Computed values

* 8-cation-layer unsupported (100) slab of anatase TiO₂ (space group I41/amd), (2×1) cell, 4 HF(ads)/72 Å² on each side: r2SCAN+rVV10 (remark: not checked against measurements; these methods wrongly put other TiO2 phases below rutile) total energy minus the energies of bulk rutile (P42/mnm) and isolated HF at 0 K -109.7 meV per cation, excess energy of the underlying bulk polymorph over bulk rutile (P42/mnm) -4.3 meV per cation